amorphous In-Ga-Zn-O (In:Ga:Zn = 1:1:4), O atom (bonded to 1 Ga and 3 Zn; 2.73 Å from the defect) at interstitial H (charge -1; as H on metal; nearest metals Zn at 1.7 Å, In at 1.8 Å, Zn at 2.6 Å, Ga at 3.2 Å and Zn at 3.2 Å) | r2SCAN meta-GGA (remark: such values missed their lab check; a learned potential made the glass; usually not the lowest form at this charge) | ¹⁷O QCC (C_Q): -2.77 MHz | quadrupolar asymmetry parameter η_Q: 0.88
amorphous In-Ga-Zn oxide (In:Ga:Zn = 2:3:1), O atom (bonded to 3 Ga; 2.50 Å from the defect) at an O vacancy (charge +2; the missing O was bonded to 1 In and 2 Ga; nearest metals Ga at 2.2 Å, In at 2.3 Å, Ga at 2.4 Å, Ga at 3.4 Å and Zn at 3.5 Å) | r2SCAN meta-GGA (remark: such values missed their lab check; a learned potential made the glass) | ¹⁷O QCC (C_Q): 6.04 MHz | quadrupolar asymmetry parameter η_Q: 0.71